{"formula": "β-PbF2(111) slab", "case": "ligand transfer F* + SiHCl(CH3)2 → Cl* + SiHF(CH3)2, which hands Cl to a top Pb atom (originally bonded to 7 F), 1.35 nm² cell", "xc": "r2SCAN+rVV10", "remark": "may include a rearrangement of the surface; other bonds change too", "zero-point correction to the reaction energy (from the separated reactants to the separated products) [eV]": 0.02}
{"formula": "a-InGaZnO4", "case": "reaction In-O + HBr → In-Br + H-O of one molecule with one In-O bond, at one 2.07 Å bond picked for a low product, with the attacked In bonded to 6 O, and the leaving O to 1 Ga and 2 In at angles of 98° and 159° to the bond", "xc": "r2SCAN+rVV10", "remark": "a learned potential made the glass; other bonds change too; the molecule falls apart with no barrier", "zero-point correction to the reaction energy (from the free gas and the empty glass) [eV]": 0.17}
{"formula": "(0001) surface of β-Si3N4 with 6.0 NH2 nm⁻² and 6.0 NH nm⁻²", "case": "etch step (*N)2(*NH)Si(NH2) + HCl(g) + H2O(g) → (*N)2(*NH)SiCl + H2O(g) + NH3(g) (HCl replacing NH2, with H2O as the proton's relay), 1.50 nm² cell", "xc": "r2SCAN+rVV10", "zero-point correction to the reaction energy (from the separated reactants to the separated products) [eV]": 0.06}
{"formula": "hydroxylated α-cristobalite SiO2(101) with 4.9 single silanols per nm²", "case": "reaction O-Mn(EtCp)* + NH3 → O-Mn(NH2)* + EtCpH (co-reactant's ligand exchange; following O-H* + Mn(EtCp)2 → O-Mn(EtCp)* + EtCpH; the grafted Mn is bonded to one O and one OH of the surface), 1.63 nm² cell", "xc": "r2SCAN+rVV10", "remark": "other bonds change too", "zero-point correction to the reaction energy (from the separated reactants to the separated products) [eV]": 0.14}